crystal & case & theory & nearest-neighbour N–Se distance, charge state +3 [Å] & nearest-neighbour N–Se distance, charge state -1 [Å] & nearest-neighbour N–Sb distance, charge state -3 [Å] \\
\hline
antimonselite (antimony triselenide) & Nᵢ & r2SCAN+rVV10 & 1.86 & 1.88 & 2.07 \\